HSE06 (relaxed in HSE06) run on interstitial N₂ in amorphous In-Zn-O (In:Zn = 1:2), vs. gas-phase N₂, Fermi level set to the CB edge, site by a void, relaxed structure for q = 0: N₂ molecule, zero metal coordination on each N (remark: a learned potential made the glass; not checked against measurements; without dispersion; one site in one model) finished: E_f (q = 0) = 1.62 eV
optB88-vdW//rev-vdW-DF2 run on CN adsorbed on the Ir(211) surface (remark: the same calculation in rev-vdW-DF2 missed its lab check) finished: ΔE_form with CH₄, NH₃ and H₂ gases as the energy reference = 1.66 eV
rev-vdW-DF2 run on Rh(CO)2 adsorbed on Rh(111) (remark: this method missed its lab check) finished: formation energy taking Rh(s), CH₄(g), H₂O(g) and H₂(g) as the reference states = 2.54 eV
RPBE//rev-vdW-DF2 run on HCO adsorbed on the (131) surface of C54-phase TiSi₂ with mixed Si/Ti termination (lattice parameters a < b < c) (remark: the same calculation in rev-vdW-DF2 missed its lab check) finished: ΔE_form with CH₄, H₂O and H₂ gases as the energy reference = 1.11 eV
HSE06 run on O_i defect in amorphous In-Ga-Zn oxide, cation ratio In:Ga:Zn = 2:1:1, at a site where it rests at charge 0 as a peroxide ion, with O bonded to Zn at 2.09 Å, Zn at 2.13 Å, In at 2.36 Å, and O bonded to Ga at 1.95 Å, Zn at 2.08 Å, In at 2.36 Å, Fermi level at the conduction band minimum, against ½O2 (remark: a learned potential made the glass; not checked against measurements, and a related check on crystals missed; a single hole may be bound too weakly; one site in one model; includes a lasting rearrangement of the glass) finished: E_f (q = -1) = 0.46 eV
r2SCAN run on interstitial N₂ in amorphous Ga-Zn-O (Ga:Zn = 1:1), vs. gas-phase N₂, Fermi level set to the CB edge, site by a void, relaxed structure for q = 0: N₂ molecule, zero metal coordination on each N (remark: a learned potential made the glass; not checked against measurements; without dispersion; one site in one model) finished: E_f (q = 0) = 1.03 eV
rev-vdW-DF2 run on Mo(CO)₃ adsorbed on the Mo(110) surface (remark: this method missed its lab check) finished: formation energy taking Mo(s), CH₄(g), H₂O(g) and H₂(g) as the reference states = 2.40 eV
r2SCAN run on H_i in the interfacial region of Si₃N₄ on Si(001), 2.1 Å into the Si from interface 1, bonded to 1 Si at charge +1, bonded to 1 Si at charge -1, Fermi level at the VBM of Si, against H2 molecules (remark: one site in one model; not checked against measurements) finished: E_f (q = 0) = 0.67 eV, E_f (q = -1) = 1.73 eV
RPBE//rev-vdW-DF2 run on Mo(NH₂)I/β-Mo₂N(001) (mixed Mo/N termination) (remark: the same calculation in rev-vdW-DF2 missed its lab check; the program warned about an electronic state) finished: formation energy taking Mo(s), HI(g), NH₃(g) and H₂(g) as the reference states = -1.26 eV
r2SCAN+rVV10//rev-vdW-DF2 run on AlBrI(ads) on Al₃Sc(111) with Al/Sc termination (remark: the same calculation in rev-vdW-DF2 missed its lab check) finished: formation energy taking Al(s), HBr(g), HI(g) and H₂(g) as the reference states = -3.50 eV
HSE06 run on oxygen vacancy (V_O) in amorphous indium gallium zinc oxide with In:Ga:Zn = 3:2:1, mean over 3 sites with 1 In + 1 Ga + 1 Zn around the O site, Fermi level at the conduction band minimum, against ½O2 (remark: a learned potential made the glass; not checked against measurements) finished: E_f (q = +2) = 3.55 eV
optB88-vdW//rev-vdW-DF2 run on atomic H adsorbed on Si-terminated CoSi2(111) precovered with 13.5 Si per nm², slab area 1.12 × 10⁻¹⁴ cm² per cell (remark: the same calculation in rev-vdW-DF2 missed its lab check on clean surfaces) finished: ΔEf (vs. H₂(g)) = -0.41 eV, E_ads − E_ads(clean surface), positive if weaker = -0.10 eV